First-principles data

| formula | case | theory | remark | intensity-weighted mean harmonic frequency [cm-1] | harmonic frequency ω of the deuterated analog (D for H) [cm-1] |
|---|---|---|---|---|---|
| SiO2(101) (α-cristobalite, 4.9 single silanols/nm²) | band of the rock of CH3 bonded to N (the 2nd highest in wavenumber of 3 such; 3 modes per cell) at the reacting site after the step Ge-O-H* + Hf(NMe2)4 → Ge-O-Hf(NMe2)3* + HNMe2 (earlier: GeCl4 binds at O-H and loses Cl as HCl, then H2O replaces the grafted group's Cl with OH, releasing HCl (three times)), 1.6 nm² cell | r²SCAN+rVV10 | such values missed their lab check in r2SCAN+rVV10; the product may have lower forms | 1152 | 926 |